DFT results

| Crystal | Symmetry | Case | Method | Remark | Result |
|---|---|---|---|---|---|
| Sc2AgTiN4 | P-6m2 | -1% isotropic strain within the (0001) plane | PBE | - | average volume per atom 13.0 Å³/atom |
| W2Nb2Se7Te | Pm | -3% isotropic strain within the (001) plane | r²SCAN+D3(BJ) | doubtful: the cell's symmetry or starting geometry may have kept it from a lower structure | DOS within ~0.4 eV of EF 0.464 states/eV per atom |